Within r²SCAN+rVV10, LaLi3Sb2 (P-3m1, no. 164) (spin-unpolarized) is found to have a heat of formation of -1.0 eV/atom.
Zr2AgAl3 (P63/mmc) was studied in DFT-r2SCAN, where its cell volume per atom equals 18 A^3/atom.
Within DFT-PBE, LiNa8Te (P4/nmm, no. 129) (spin-unpolarized) is found to have a cell volume per atom of 34 A^3/atom.
FeCdF4 (Pmn21, no. 31) was studied in r²SCAN+U, where its net magnetic moment μ equals 0.0 μB per atom.
Ag2RbSbTe4 (I-42m, no. 121) was studied in DFT-HSE06, where its computed min. direct gap equals 0.28 eV.
Au2HfCaGe2 (P-4m2, no. 115) was studied in DFT-PBE, where its ρ_calc equals 9.52 g/cc, its energy relative to competing phases equals 137 meV/atom, its cohesion energy equals 4.13 eV/atom and its total DOS at the Fermi energy equals 0.004 per eV per atom.
Within r²SCAN+rVV10, CsAgFeTe2 (I-4m2) is found to have a heat of formation of -0.5 eV/atom.
CaLiAs (P-62m, no. 189) was studied in DFT-r2SCAN, where its bulk modulus equals 48 GPa.
Within r²SCAN+rVV10, NaMnF4 (P21/c) (remark: the magnetic order is undecided) is found to have a highest magnetic moment on any atom of 3.22 μ_B, a saturation magnetisation μ_0M_s of 0.65 T and an energy gain of the FM state over the most stable alternative spin configuration of 0.5 meV per magnetic atom. Experimentally, NaMnF4 (P21/c) has an ordered moment of 3.52 μB (for Mn, neutron diffraction).
Within r²SCAN+rVV10, Mn2NaSbTe (P3m1, no. 156) is found to have a cell volume per atom of 26 A^3/atom.
SrScO4B (Pnma, no. 62) was studied in DFT-r2SCAN, where its high-frequency dielectric constant ε∞ (r2SCAN) equals 3.31.
Within DFT-PBE, Lu4Os7Ge6 (Im-3m) is found to have a ρ_calc of 14.31 g/cc, a cohesion energy of 6.15 eV/atom and a total DOS at the Fermi energy of 0.97 per eV per atom.